Computed values

According to r2SCAN meta-GGA, Mg₂ScZrAu₂Ag₂ (P-4m2) has a phonon-limited in-plane resistivity ρab at room temperature of 29.63 micro-ohm cm, a 300 K lattice-scattering resistivity along c of 25.73 micro-ohm cm, a λe-ph of 0.525 and an electron MFP at room temperature of 4.855 nm. According to r2SCAN meta-GGA, Hg2CuTi-type Ti₂CoSi has a total magnetic moment per atom of 0.75 μB per atom. According to DFT-LDA, WIn₂BiO₈ (Cmmm) has an electronic density of states near the Fermi level (within about 0.4 eV) of 0.109 states/eV per atom. According to DFT (PBEsol), AgAuZnGeSe₄ (I-4) has a volume of 24.1 A^3/atom. According to r2SCAN meta-GGA, Pd₇Ir (Fm-3m) has a volume of 14.8 A^3/atom. At the HSE06 hybrid DFT level, Mg4Ga2AsPN8 (Pm) (remark: doubtful: it includes the strain energy of another functional's geometry) shows an E_mix (ref. Mg₂GaPN₄ and Mg₂GaAsN₄, both Pmn21) of 5.183 meV atom⁻¹. According to r2SCANh, Mg₃BN₃ (magnesium boron nitride) (P4/mmm) (uniaxial strain ∥ [001]: +2%) has a theoretical band gap Eg of 1.46 eV. According to DFT (PBEsol), Au₂TeS (Cmc2₁) has an electronic density of states near the Fermi level (within about 0.4 eV) of 0.223 states/eV per atom. According to HSE06 hybrid DFT, InSn (P-6m2) has a theoretical band gap Eg of 0.00 eV. In experiments on InSn (phase not stated), the band gap is 0 eV (a metal, no gap). At the r2SCAN meta-GGA level, LaPt₅Al₂ (I4/mmm) (remark: without LO-TO splitting) shows a top zone-centre optical mode of 341 cm-1. At the r2SCAN meta-GGA level, Ba₂ReH₇ (Cm) (remark: without LO-TO splitting) shows a top zone-centre optical mode of 2009 cm-1. According to HSE12, LaAuInGe2 (I-4m2) has an electronic density of states near the Fermi level (within about 0.2 eV) of 0.235 states/eV per atom.